DFT (r2SCAN) run on RhRuMnTa (F4̄3m) finished: shear modulus of elasticity = 108 GPa, Young's modulus E = 279 GPa, Poisson's ratio σ = 0.30, mass density = 12.3 g/cc, inverse volume compressibility = 232 GPa, universal anisotropy = 0.13
DFT (r2SCAN) run on Rh₇Fe₉ (Pm3̄m) finished: shear modulus of elasticity = 95.9 GPa, Young's modulus E = 250 GPa, Poisson's ratio σ = 0.30, mass density = 9.59 g/cc, inverse volume compressibility = 210 GPa, universal anisotropy = 0.37
DFT (r2SCAN) run on SrAuInGa2 (Imm2) finished: shear modulus of elasticity = 29.2 GPa, Young's modulus E = 75.9 GPa, Poisson's ratio σ = 0.30, mass density = 7.86 g/cc, inverse volume compressibility = 62.8 GPa, universal anisotropy = 0.25
DFT (r2SCAN) run on Sn₄PtIrBa₂ (Amm2) finished: shear modulus of elasticity = 25.9 GPa, Young's modulus E = 68.1 GPa, Poisson's ratio σ = 0.32, mass density = 8.69 g/cc, inverse volume compressibility = 59.0 GPa, universal anisotropy = 1.2